According to DFT-r2SCAN, the (100) surface plane of rubidium magnesium aluminum germanide Rb2MgAlGe2 (space group Pmma) (remark: on (100), with the saddle 0.57 eV below the gas) has a r2SCAN E_act for surface dissociation of H2O (gas-phase initial state) of 0.00 eV. At the DFT-r2SCAN level, the (001) surface plane of tantalum tin boride Ta3Sn2B4 (space group Immm) (remark: on (001), next to Sn) shows a r2SCAN E_act for surface dissociation of H2O (gas-phase initial state) of 0.70 eV, a r2SCAN H2O* dissociation barrier of 0.79 eV, a transition-state (TS) energy for H2O splitting at the r2SCAN level of 0.7 eV and a DFT-r2SCAN energy of side-by-side H2O dissociation products of 0.13 eV. At the DFT-r2SCAN level, the (0001) surface of Mg2Ti3N2 (space group P63/mmc) (remark: on (0001), nearest to Mg) shows a r2SCAN E_act for surface dissociation of H2O (gas-phase initial state) of 0.24 eV, a r2SCAN H2O* dissociation barrier of 0.61 eV and a transition-state (TS) energy for H2O splitting at the r2SCAN level of 0.24 eV. At the DFT-r2SCAN level, the (010) surface of Zn2GaO2N (space group Cmc21) (remark: on (010), with the saddle 1.08 eV below the gas) shows a r2SCAN E_act for surface dissociation of H2O (gas-phase initial state) of 0.00 eV. At the DFT-r2SCAN level, the (0001) surface plane of titanium mercury carbide Ti2HgC (space group P-3m1) (remark: on (0001), next to Hg) shows a r2SCAN E_act for surface dissociation of H2O (gas-phase initial state) of 1.26 eV, a r2SCAN H2O* dissociation barrier of 1.51 eV, a transition-state (TS) energy for H2O splitting at the r2SCAN level of 1.26 eV and a DFT-r2SCAN energy of side-by-side H2O dissociation products of 0.49 eV. According to DFT-r2SCAN, the (010) surface of Ni4GaN (space group Cmmm) (remark: on (010), O next to Ni, H to N) has a r2SCAN E_act for surface dissociation of H2O (gas-phase initial state) of 0.66 eV, a r2SCAN H2O* dissociation barrier of 0.87 eV, a transition-state (TS) energy for H2O splitting at the r2SCAN level of 0.66 eV and a DFT-r2SCAN energy of side-by-side H2O dissociation products of 0.47 eV. At the DFT-r2SCAN level, the Ru2PS3(001) surface (space group P2_1) (remark: on (001), O next to Ru, H to S) shows a r2SCAN E_act for surface dissociation of H2O (gas-phase initial state) of 0.41 eV, a r2SCAN H2O* dissociation barrier of 1.19 eV, a transition-state (TS) energy for H2O splitting at the r2SCAN level of 0.41 eV and a DFT-r2SCAN energy of side-by-side H2O dissociation products of 0.38 eV. At the DFT-r2SCAN level, the (001) surface plane of Nb-Rh-Pd compound Nb9Rh26Pd9 (space group Cm) (remark: on the first side of (001), next to Pd) shows a r2SCAN E_act for surface dissociation of H2O (gas-phase initial state) of 0.90 eV, a r2SCAN H2O* dissociation barrier of 1.28 eV, a transition-state (TS) energy for H2O splitting at the r2SCAN level of 0.9 eV and a DFT-r2SCAN energy of side-by-side H2O dissociation products of 0.23 eV. At the DFT-r2SCAN level, the (001) surface of W3Ge (space group P4/nmm) (remark: on (001), next to Ge) shows a r2SCAN E_act for surface dissociation of H2O (gas-phase initial state) of 0.65 eV, a r2SCAN H2O* dissociation barrier of 0.80 eV, a transition-state (TS) energy for H2O splitting at the r2SCAN level of 0.65 eV and a DFT-r2SCAN energy of side-by-side H2O dissociation products of -0.30 eV. According to DFT-r2SCAN, the (102) surface plane of Co-Ni-Pt compound CoNiPt2 (space group P4/mmm) (remark: on (102), O next to Ni, H to Pt) has a r2SCAN E_act for surface dissociation of H2O (gas-phase initial state) of 0.22 eV, a r2SCAN H2O* dissociation barrier of 0.85 eV and a transition-state (TS) energy for H2O splitting at the r2SCAN level of 0.22 eV. According to DFT-r2SCAN, the Ta5Nb4Mo3B4C8(001) surface (space group Amm2) (remark: on the first side of (001), O next to Nb, H to C and Nb) has a r2SCAN E_act for surface dissociation of H2O (gas-phase initial state) of 0.03 eV, a r2SCAN H2O* dissociation barrier of 0.64 eV and a transition-state (TS) energy for H2O splitting at the r2SCAN level of 0.03 eV. According to DFT-r2SCAN, the (001) surface plane of aluminum titanium nitride AlTiN2 (space group P4/mmm) (remark: on the AlN side of (001), with the saddle 0.64 eV below the gas) has a r2SCAN E_act for surface dissociation of H2O (gas-phase initial state) of 0.00 eV. At the DFT-r2SCAN level, the (001) surface plane of Ta-Nb-Bi compound TaNb2Bi (space group P4/nmm) (remark: on (001), O next to Bi, H to Nb) shows a r2SCAN E_act for surface dissociation of H2O (gas-phase initial state) of 2.36 eV, a r2SCAN H2O* dissociation barrier of 2.47 eV, a transition-state (TS) energy for H2O splitting at the r2SCAN level of 2.36 eV and a DFT-r2SCAN energy of side-by-side H2O dissociation products of 1.75 eV. At the DFT-r2SCAN level, the (11-21) surface of RuB (space group P-6m2) (remark: on (11−21), with the saddle 0.37 eV below the gas) shows a r2SCAN E_act for surface dissociation of H2O (gas-phase initial state) of 0.00 eV. At the DFT-r2SCAN level, the (130) surface of Hf3AlN (space group Cmcm) (remark: on (130), with the saddle 0.70 eV below the gas) shows a r2SCAN E_act for surface dissociation of H2O (gas-phase initial state) of 0.00 eV. According to DFT-r2SCAN, the (120) surface plane of nickel copper silicide Ni7Cu4Si (space group Pmmm) (remark: on (120), next to Ni) has a r2SCAN E_act for surface dissociation of H2O (gas-phase initial state) of 0.41 eV, a r2SCAN H2O* dissociation barrier of 0.86 eV, a transition-state (TS) energy for H2O splitting at the r2SCAN level of 0.41 eV and a DFT-r2SCAN energy of side-by-side H2O dissociation products of -1.08 eV. At the DFT-r2SCAN level, the (010) surface plane of Nb-Au-Bi compound Nb6AuBi (space group Cmcm) (remark: on (010), next to Au) shows a r2SCAN E_act for surface dissociation of H2O (gas-phase initial state) of 1.71 eV, a r2SCAN H2O* dissociation barrier of 1.91 eV and a transition-state (TS) energy for H2O splitting at the r2SCAN level of 1.71 eV. According to DFT-r2SCAN, the (110) surface of MnPt4Ga2 (space group Ibam) (remark: on (110), O next to Ga, H to Pt) has a r2SCAN E_act for surface dissociation of H2O (gas-phase initial state) of 0.11 eV, a r2SCAN H2O* dissociation barrier of 0.62 eV, a transition-state (TS) energy for H2O splitting at the r2SCAN level of 0.11 eV and a DFT-r2SCAN energy of side-by-side H2O dissociation products of -0.48 eV. At the DFT-r2SCAN level, the (010) surface plane of copper gallium sulfide Cu2GaS3 (space group Fdd2) (remark: on the CuGaS2 side of (010), with the saddle 0.14 eV below the gas) shows a r2SCAN E_act for surface dissociation of H2O (gas-phase initial state) of 0.00 eV. At the DFT-r2SCAN level, the ordered CoGe0.5Si1.5(0001) surface (space group R-3m) (remark: on (0001), O next to Ge, H to Co) shows a r2SCAN E_act for surface dissociation of H2O (gas-phase initial state) of 0.80 eV, a r2SCAN H2O* dissociation barrier of 0.93 eV, a transition-state (TS) energy for H2O splitting at the r2SCAN level of 0.8 eV and a DFT-r2SCAN energy of side-by-side H2O dissociation products of 0.00 eV. According to DFT-r2SCAN, the (100) surface plane of titanium molybdenum nitride Ti7MoN8 (space group Fm-3m) (remark: on the Ti3MoN4 side of (100), with the saddle 0.36 eV below the gas) has a r2SCAN E_act for surface dissociation of H2O (gas-phase initial state) of 0.00 eV. According to DFT-r2SCAN, the (112) surface plane of calcium cobalt platinum antimonide CaCoPt5Sb (space group P4/mmm) (remark: on (112), with the saddle 0.13 eV below the gas) has a r2SCAN E_act for surface dissociation of H2O (gas-phase initial state) of 0.00 eV. According to DFT-r2SCAN, the Na2PdPtCuAg(001) surface (space group Cm) (remark: on the second side of (001), with the saddle 0.19 eV below the gas) has a r2SCAN E_act for surface dissociation of H2O (gas-phase initial state) of 0.00 eV. At the DFT-r2SCAN level, the (0001) surface plane of gold titanium nitride Au3Ti6N4 (space group R3m) (remark: on the second side of (0001), next to Au) shows a r2SCAN E_act for surface dissociation of H2O (gas-phase initial state) of 1.61 eV, a r2SCAN H2O* dissociation barrier of 1.87 eV and a transition-state (TS) energy for H2O splitting at the r2SCAN level of 1.61 eV. According to DFT-r2SCAN, the (001) surface plane of tantalum niobium carbide Ta3NbC (space group C2/m) (remark: on (001), with the saddle 0.49 eV below the gas) has a r2SCAN E_act for surface dissociation of H2O (gas-phase initial state) of 0.00 eV. According to DFT-r2SCAN, the (100) surface plane of titanium niobium nitride Ti3NbN4 (space group Pm-3m) (remark: on the TiN side of (100), with the saddle 0.38 eV below the gas) has a r2SCAN E_act for surface dissociation of H2O (gas-phase initial state) of 0.00 eV. According to DFT-r2SCAN, the (001) surface of Hf11Au6N6 (space group Pmmn) (remark: on (001), next to Au) has a r2SCAN E_act for surface dissociation of H2O (gas-phase initial state) of 1.16 eV, a r2SCAN H2O* dissociation barrier of 1.53 eV, a transition-state (TS) energy for H2O splitting at the r2SCAN level of 1.16 eV and a DFT-r2SCAN energy of side-by-side H2O dissociation products of 0.60 eV. According to DFT-r2SCAN, the (101) surface plane of W-Ir compound WIr (space group P4/mmm) (remark: on (101), with the saddle 0.27 eV below the gas) has a r2SCAN E_act for surface dissociation of H2O (gas-phase initial state) of 0.00 eV. At the DFT-r2SCAN level, the (010) surface of Ga4GeBiAs2 (space group Pmm2) (remark: on the GaAs side of (010), O next to Ga, H to As) shows a r2SCAN E_act for surface dissociation of H2O (gas-phase initial state) of 0.35 eV, a r2SCAN H2O* dissociation barrier of 0.94 eV, a transition-state (TS) energy for H2O splitting at the r2SCAN level of 0.35 eV and a DFT-r2SCAN energy of side-by-side H2O dissociation products of -0.32 eV. At the DFT-r2SCAN level, the (111) surface plane of Ir-Ag-Al compound IrAg27Al4 (space group Pm-3m) (remark: on the IrAg15 side of (111), O next to Ag, H to Ir) shows a r2SCAN E_act for surface dissociation of H2O (gas-phase initial state) of 0.37 eV, a r2SCAN H2O* dissociation barrier of 0.73 eV, a transition-state (TS) energy for H2O splitting at the r2SCAN level of 0.37 eV and a DFT-r2SCAN energy of side-by-side H2O dissociation products of -0.58 eV. At the DFT-r2SCAN level, the (100) surface plane of nickel germanide Ni2Ge (space group Pnma) (remark: on (100), next to Ni) shows a r2SCAN E_act for surface dissociation of H2O (gas-phase initial state) of 0.50 eV, a r2SCAN H2O* dissociation barrier of 1.13 eV, a transition-state (TS) energy for H2O splitting at the r2SCAN level of 0.5 eV and a DFT-r2SCAN energy of side-by-side H2O dissociation products of 0.20 eV. At the DFT-r2SCAN level, the (001) surface of Ta3Be2B4 (space group C2/m) (remark: on the Be side of (001), with the saddle 0.63 eV below the gas) shows a r2SCAN E_act for surface dissociation of H2O (gas-phase initial state) of 0.00 eV.